Simulation summary

Within hybrid DFT (HSE06), the rhodium interstitial in alpha-aluminium oxide (charge +1, spin 1, about S6 symmetry, nucleus: Al with 6 O at 1.83 to 2.06 Å, 2.84 Å from the atom with the most spin, mean of 6 alike) is found to have an aluminum-27 nuclear quadrupole coupling eQV_zz/h of 2.06 MHz, an EFG asymmetry (Vxx − Vyy)/Vzz of 0.85, a spin-up minus spin-down electron count in the atom's Voronoi cell of -0.003 electrons, a local p-channel spin population (PAW-sphere projection) of -0.001 electrons and an integrated d spin density inside the atomic PAW sphere of -0.001 electrons.
Within r2SCAN on HSE06 geometries, the complex formed by aluminum-site germanium and a nitrogen vacancy in wurtzite aluminum nitride [P6_3mc] (charge +1, spin 1/2, about Cs symmetry, nucleus: Al with 3 N at 1.86 to 1.89 Å, 3.11 Å from the atom with the most spin, mean of 2 alike) is found to have an aluminum-27 nuclear quadrupole coupling eQV_zz/h of 12.7 MHz and a spin-up minus spin-down electron count in the atom's Voronoi cell of 0.142 electrons.